Simulation summary

PdAg3 in P63/mmc, neutral Ag-on-Pd antisite, 24-atom cell; r2SCAN+SOC; DOS within ~0.4 eV of EF 0.240 states/eV per atom
A15 Cr3Ge, Pt replacing Ge, substitution level 1/8; optB88-vdW; DOS within ~0.4 eV of EF 0.796 states/eV per atom
NbW3S7Se in P3m1, neutral W vacancy (site 1 of 3), 36-atom cell; vdW-DF-cx; DOS within ~0.4 eV of EF 0.370 states/eV per atom
TaMo3 intermetallic in #2, W replacing Mo (site 3 of 4), substitution level 1/24; DFT (PBEsol); DOS within ~0.4 eV of EF 0.491 states/eV per atom
Sr3GaO in Pm-3m; DFT (PBEsol); DOS within ~0.4 eV of EF 0.680 states/eV per atom
HfSTe in #164, Sb replacing Te, substitution level 1/8; DFT-LDA; DOS within ~0.4 eV of EF 0.329 states/eV per atom
niobium platinum germanide (Nb6PtGe) in #200, neutral Pt monovacancy, supercell of 32 atoms; DFT (PBEsol); DOS within ~0.4 eV of EF 1.145 states/eV per atom
scandium gallium silicide (Sc4Ga3Si) in #25, Ge replacing Si, substitution level 1/4; DFT (PBEsol); DOS within ~0.4 eV of EF 0.740 states/eV per atom
TiMnCu4In2 intermetallic in #123, Co replacing Mn, substitution level 1/4; MS0; DOS within ~0.4 eV of EF 0.387 states/eV per atom; spin polarization near the Fermi level 10.78 %; total spin magnetic moment of the cell 16.91 Bohr magnetons; highest spin magnetic moment among all atomic sites 4.013 Bohr magnetons
Zn3Ga2Ge3N8 in #35, Pb replacing Ga (site 1 of 2), substitution level 1/4; r2SCAN+SOC; DOS within ~0.4 eV of EF 0.081 states/eV per atom
lanthanum gold silicide (LaAuSi) in #63; HSE06 hybrid DFT; DOS within ~0.4 eV of EF 0.376 states/eV per atom
Co2Ni2Cu3 intermetallic in #166, Pt replacing Ni, x_Pt = 25%; DFT (PBEsol); DOS within ~0.4 eV of EF 0.902 states/eV per atom; spin polarization near the Fermi level -59.04 %; total spin magnetic moment of the cell 8.505 Bohr magnetons; highest spin magnetic moment among all atomic sites 1.702 Bohr magnetons